Calculated properties

Q: What does HSE06 give for tetragonal cadmium(II) selenide in #136?
A: The E_f is -0.73 eV per atom.
Experiment gives CdSe (hexagonal, P63mc) a formation enthalpy of -144.8 kJ/mol, or -0.7504 eV/atom (298 K).

Q: What does r2SCAN+U give for alpha1-chromium(II) pyrophosphate?
A: The MFP above which phonons contribute half of κL at room temperature from the Boltzmann transport equation with r²SCAN+U is 6.9 nm and the 4-phonon to total scattering rate ratio τ_4ph⁻¹/τ_tot⁻¹ for heat-carrying modes (phonon BTE, r2SCAN+U, 300 K) is 25.7 %.

Task: estimate the r²SCAN result for hexagonal Pa2Fe3Co in #194.
Answer: cell volume per atom 15.5 Å³/atom

Q: What does r2SCAN+U give for orthorhombic nickel tantalate in #60?
A: The E_f is -2.79 eV per atom.

Q: What does r2SCAN+U give for cubic Mg3NiO4 in #221?
A: The theoretical direct band gap is 4.30 eV.

Task: estimate the Meep, on r2SCAN result for NiSc4N4 in I4/mmm.
Answer: WGP extinction ratio at 193 nm 33.3 dB and wire-grid polarizer transmittance at 193 nm 27 %

Q: What does r2SCAN+rVV10 give for tetragonal ZnSb2 in #96?
A: The net magnetic moment μ is 0.00 μB/atom.

Q: What does r²SCAN give for orthorhombic Sc3Os3Ge2B(010) in #62?
A: The work function φ is 4.04 eV.

Task: estimate the HSE06 result for orthorhombic KNaLiP7 in #19.
Answer: theoretical direct band gap 2.98 eV

Task: estimate the Meep, on r2SCAN with the gap of HSE06 result for tetragonal Ca3LaBiTe3 in #123.
Answer: WGP extinction ratio at 248 nm 38.8 dB and wire-grid polarizer transmittance at 248 nm 43 %

Q: What does r²SCAN give for rhombohedral Sr4Hf3Si(BO3)8(0001) in #148?
A: The surface formation energy is 0.97 J m-2.

Q: What does r2SCANh give for rhombohedral BNT in #146?
A: The static dielectric constant is 86.7.
In experiments on Bi0.5Na0.5TiO3 (alloy, perovskite, rhombohedral, R3c), the static permittivity is 705 (ceramic, 298 K, at 100 kHz, 95% dense, LCR meter).